Computed values

## CaI2/In2Se3-tet vdW heterojunction
r2SCAN+rVV10 results
binding energy: 9.14 meV/Å²
spacing: 3.66 Å
interface dipole: -0.0578 eV

## SiO2 (10-10) (P3221) covered by SrMg2Sb2 (0001) (P-3m1)
r2SCAN+rVV10 with HSE06 band edges results
valence offset (film less substrate): 4.61 eV
conduction offset (film less substrate): -1.96 eV

## SrSn (111) (Cmcm) on top of SrAl4O7 (110) (C2/c)
r2SCAN+rVV10 results
shortest distance across: 2.34 Å
interface dipole: 0.780 eV

## Zr3Sb (I-4)
revTPSS results
magnetic moment: 0.00 μB per atom

## Sc4C2S (R-3m)
r²SCAN results
density: 3.40 g/cm³
energy above competing phases: 9 meV/atom
cohesive energy: 6.04 eV/atom
states at Fermi level: 0.23 per eV per atom

## InP/MgTe0.0625Se0.9375 heterojunction, coherently strained to (110)-oriented InP
HSE06 with spin–orbit coupling results
hole barrier from the first layer into the second: 1.06 eV
computed first layer's gap: 1.38 eV
computed second layer's gap: 3.20 eV

## P63mc AlN(11-20) on Pnma BeAl2O4(101)
r2SCAN+rVV10 with HSE06 band edges results
valence offset (film less substrate): 1.92 eV
conduction offset (film less substrate): -0.844 eV

## CaCN2 (01-12) (R-3m) covered by XeF2 (101) (I4/mmm), lattice match 2
r2SCAN+rVV10 with HSE06 band edges results
valence offset (film less substrate): -2.77 eV
conduction offset (film less substrate): -3.75 eV

## CaZrO3 (100) (Pnma) covered by AgInS2 (110) (I-42d)
r2SCAN+rVV10 with HSE06 band edges results
valence offset (film less substrate): 1.90 eV
conduction offset (film less substrate): -2.28 eV

## LaGaO3/La0.5Y0.5ScO3 on SrTiO3(001)
a dielectric-dependent hybrid with spin–orbit coupling results
hole barrier from the first layer into the second: -0.0928 eV
computed first layer's gap: 5.78 eV
computed second layer's gap: 6.37 eV

## ScNi2 (111) (Fd-3m) on a PrOCl (001) (P4/nmm) substrate
r2SCAN+rVV10 with HSE06 band edges results
remark: this method failed a lab check: a barrier's change between two metals on one substrate; 4f levels left out
electron barrier: 1.55 eV
hole barrier: 4.35 eV

## BiVO4 (010) (C2/c) covered by KLaO2 (10-14) (R-3m)
r2SCAN+rVV10 with HSE06 band edges results
valence offset (film less substrate): 0.958 eV
conduction offset (film less substrate): 2.95 eV

## interface between Mg and CdSe (10-10)
r²SCAN results
interface energy: -1.39 J/m²

## Zr2InN (10-10) (P63/mmc) on an Ag3PS4 (010) (Pmn21) substrate
r2SCAN+rVV10 with HSE06 band edges results
remark: this method failed a lab check: a barrier's change between two metals on one substrate
electron barrier: 1.30 eV
hole barrier: 0.998 eV

## HfNCl/PtTeS vdW heterojunction
HSE06 with r2SCAN's spin-orbit shift results
computed lower sheet's gap: 1.23 eV
computed upper sheet's gap: 3.37 eV

## I41md NbP(103) on I41md NbAs(103)
r2SCAN+rVV10 results
work of separation: 2.60 J/m²
shortest distance across: 2.62 Å
contact potential: 0.0975 eV

## C2/m Gd3BiO3(100) on I-42d CuInSe2(110)
r2SCAN+rVV10 with HSE06 band edges results
remark: 4f levels left out
valence offset (film less substrate): 1.44 eV
conduction offset (film less substrate): 1.32 eV

## R-3m KNdTe2(10-14) on F-43m DyNiSb(110)
r2SCAN+rVV10 results
work of separation: 0.955 J/m²
shortest distance across: 2.60 Å
interface dipole: -0.469 eV

## Pm-3m ScPt(110) on Cc Ga2Se3(010)
r2SCAN+rVV10 results
remark: this method failed a lab check: work of separation
work of separation: 1.55 J/m²

## KCaAl2F9 (C2221)
GW (G0W0 from r2SCAN) results
computed band gap: 12.59 eV

## I4mm BaSrTi2O6(110) [perovskite (100)] on Pnma YCuS2(100)
r2SCAN+rVV10 with HSE06 band edges results
valence offset (film less substrate): -2.66 eV
conduction offset (film less substrate): -2.00 eV

## K (110) (Im-3m) on a Cs2GeF6 (110) (Fm-3m) substrate
r2SCAN+rVV10 with HSE06 band edges results
remark: this method failed a lab check: a barrier's change between two metals on one substrate
electron barrier: 0.260 eV
hole barrier: 8.53 eV

## Ga (100) (Cmce) on top of TmIn3 (100) (Pm-3m)
r2SCAN+rVV10 results
work of separation: 1.63 J/m²
shortest distance across: 2.76 Å
contact potential: 0.940 eV

## Ca2SnO4 (101) (Pbam) on top of BaTiO3 (010) (Amm2)
r2SCAN+rVV10 results
work of separation: 1.27 J/m²
shortest distance across: 1.86 Å
interface dipole: -0.973 eV